Calculated properties

* GaN (P63mc) with Ti on 2.78% of the Ga sites (1.2×10²¹ cm⁻³), periodic array of neutral dopants, at the undoped r2SCAN lattice, site symmetry m, no spin-orbit coupling: DFT-r2SCAN (remark: not checked against measurements; another form is close in energy, and other methods may prefer it; dopant states pin the Fermi level, so the carrier count is an estimate) mean energy of the lowest Ti d resonance in the majority spin channel of the conduction band relative to the VBM 2.93 eV, lower band edge of the lowest majority-channel Ti d resonance in the conduction band with respect to the VBM 2.88 eV, upper edge of the lowest majority-spin Ti d band in the conduction band, above the VBM 2.99 eV, degree of filling of the lowest majority-spin titanium d impurity level in the conduction band 88 %, PDOS weight on Ti of the lowest majority-spin Ti-d conduction-band level 83 %
* pristine RuO2(110), ordered monolayer of the carboxylic acid C7H6O2 (R-COOH → RCOO* + H*, R = phenyl, H* on a surface anion), areal density 5.1 nm⁻², 2-molecule supercell: r²SCAN+rVV10 on rev-vdW-DF2 geometries (remark: not checked against measurements; r2SCAN+rVV10's magnetism here may be an artefact) work function of the unfunctionalized surface 5.61 eV
* MgZnO2 (Pmc21) with Sb on 6.25% of the Zn sites (1.3×10²¹ cm⁻³), ordered alloy, periodic array of neutral dopants, at the undoped r2SCAN lattice, site symmetry m, no spin-orbit coupling: HSE06 on r²SCAN geometries (remark: this method missed its lab check; another form is close in energy, and other methods may prefer it; the Fermi level is uncertain) Fermi energy referenced to the VBM 4.793 eV, shift of the absorption edge to higher energy 0.964 eV
* SiCl4* → SiCl3* + Cl* step on a NiSi(111) slab with Ni/Si termination and 1.9 acac per nm² already adsorbed, 1.54 nm² cell, acac: acetylacetonate: RPBE//rev-vdW-DF2 (remark: the barrier may be too low, as DFT didn't follow the whole path; the reactant is unbound in this method, so this means little) intrinsic activation energy of the surface step, from the adsorbed reactant 0.85 eV